HSE06 gives Ag1 Ba1 O6 Sb1 Sr1 in I-4 (remark: doubtful: the cell and its end members may not have kept one structure) a ΔE<sub>mix</sub> vs. I4/m Ba<sub>2</sub>AgSbO<sub>6</sub> and I4/m Sr<sub>2</sub>AgSbO<sub>6</sub> of 4.939 meV per atom.